Computed values

When BaPd2Sn2 [C2/m] (+2.4% uniaxial strain along [100], other dimensions held) is calculated with HSE06, the density of states within about 0.2 eV of the Fermi level is 0.456 states/eV per atom, the energy relative to the unstrained cell is 3.187 meV/atom and the uniaxial stress, positive in tension is 1.532 GPa. We ran optB88-vdW on Ge4Si3C [Pm] and found that its density of states within about 0.2 eV of the Fermi level is 0.120 states/eV per atom. We ran rMGGAC on Z-phase CrNTa [P4/nmm] (-1.5% biaxial strain in the (001) plane) and found that its density of states within about 0.2 eV of the Fermi level is 0.327 states/eV per atom. We ran r²SCAN-L on CGa2Hf6 [P4/mmm] and found that its density of states within about 0.2 eV of the Fermi level is 0.781 states/eV per atom. We ran optB88-vdW on BaPtZr [P4/nmm] and found that its density of states within about 0.2 eV of the Fermi level is 0.975 states/eV per atom. When Mg2Hf2Ti [I4/mmm] is calculated with HSE06, the density of states within about 0.2 eV of the Fermi level is 0.448 states/eV per atom. We ran TM on Mn6N [P-31m] (+1.6% biaxial strain in the (0001) plane) and found that its density of states within about 0.2 eV of the Fermi level is 1.110 states/eV per atom, its energy relative to the unstrained cell is 7.250 meV/atom and its mean in-plane stress, positive in tension is 7.992 GPa. We ran PBEsol on AuPtRuV [Pmmm] (-3% biaxial strain in the (100) plane) and found that its density of states within about 0.2 eV of the Fermi level is 0.995 states/eV per atom, its mean Fermi velocity is 2.770 10⁵ m/s, its spin polarisation near the Fermi level is 49.94 %, its largest spin moment on one atom is 0.884 μB, its energy relative to the unstrained cell is 32.37 meV/atom and its mean in-plane stress, positive in tension is -12.73 GPa. We ran r²SCAN+SOC on LaPd2Y [Amm2] and found that its density of states within about 0.2 eV of the Fermi level is 0.637 states/eV per atom and its mean Fermi velocity is 4.566 10⁵ m/s. We ran HSE06 on LaCuSb2 [P4/nmm] (remark: doubtful) and found that its density of states within about 0.2 eV of the Fermi level is 0.203 states/eV per atom. When Au4Al [C2/m] (on the lattice of Zn4Al) is calculated with PBEsol, the density of states within about 0.2 eV of the Fermi level is 0.249 states/eV per atom, the Drude plasma energy (mean over directions) is 7.585 eV and the resistivity times mean free path, ρλ (mean over directions) is 10.10 10⁻¹⁶ Ω m². We ran optPBE-vdW on IrMo2Rh [I4/mmm] and found that its density of states within about 0.2 eV of the Fermi level is 0.557 states/eV per atom and its mean Fermi velocity is 6.762 10⁵ m/s. When HfLiNi [I4mm] is calculated with HSE06, the density of states within about 0.2 eV of the Fermi level is 0.293 states/eV per atom and the mean Fermi velocity is 5.772 10⁵ m/s. We ran LDA+SOC on Cu5Al [P-62m] and found that its density of states within about 0.2 eV of the Fermi level is 0.289 states/eV per atom. We ran WC on MgYAuGa [F-43m] and found that its density of states within about 0.2 eV of the Fermi level is 0.319 states/eV per atom and its mean Fermi velocity is 8.728 10⁵ m/s. When AsMgRu [P-62m] is calculated with PBEsol, the density of states within about 0.2 eV of the Fermi level is 0.408 states/eV per atom, the shear modulus (Hill average) is 58.88 GPa, the Young's modulus (Hill average) is 155.6 GPa, the elastic constant C11 is 248.6 GPa, the elastic constant C12 is 101.0 GPa and the elastic constant C13 is 114.6 GPa. When Al2NiRh [Fm-3m] is calculated with LDA, the density of states within about 0.2 eV of the Fermi level is 0.587 states/eV per atom and the mean Fermi velocity is 5.079 10⁵ m/s. We ran LAK on BaGa2LaZn2 [P-3m1] and found that its density of states within about 0.2 eV of the Fermi level is 0.391 states/eV per atom. We ran WC on Au2Ca2PSb [P3m1] and found that its density of states within about 0.2 eV of the Fermi level is 0.066 states/eV per atom. We ran LDA on CN4Nb3Ta2 [P3m1] and found that its density of states within about 0.2 eV of the Fermi level is 0.294 states/eV per atom. When OTiY [P4/nmm] is calculated with PBEsol+SOC, the density of states within about 0.2 eV of the Fermi level is 0.947 states/eV per atom. When Al2Ga2La [I4/mmm] is calculated with vdW-DF3-opt2, the density of states within about 0.2 eV of the Fermi level is 0.410 states/eV per atom. We ran MS2 on MgCuIn [F-43m] and found that its density of states within about 0.2 eV of the Fermi level is 0.389 states/eV per atom and its mean Fermi velocity is 10.96 10⁵ m/s. When ordered Sn0.5Ge0.5 [R-3m] is calculated with PBEsol, the density of states within about 0.2 eV of the Fermi level is 0.181 states/eV per atom and the mean Fermi velocity is 5.172 10⁵ m/s.